Calculated properties

| compound | case | functional | remark | net GPC (Co, 200 °C) [atoms/nm²] |
|---|---|---|---|---|
| thermal ALD of Co on Co(0001) from Co(CO)3(NO), then NH3 | doses: 10 Pa for 2 s then 100 Pa for 10 s, with 5 s purges | a mean-field microkinetic model on rev-vdW-DF2 (worse than guessing on published processes) | this model missed its lab check; may miss an oxide, with no Hubbard U; the model has no sink for the precursor's carbon, so any that stays limits growth; self-limited growth, with solid CoN (which is unstable to its elements at 300 °C, and so stands for an impure film) favoured | 0.27 |